DFT results

cubic PbIr2Sc (Fm-3m) was studied in DFT-LDA, where its near-Fermi-level density of states (DOS, window half-width ≈ 0.2 eV) equals 1.182 states/eV per atom, its avg. Fermi velocity v_F equals 2.149 10⁵ m/s, its spin polarisation in the vicinity of the Fermi level equals -0.25 % and its highest spin moment of any atom equals 0.175 Bohr magnetons.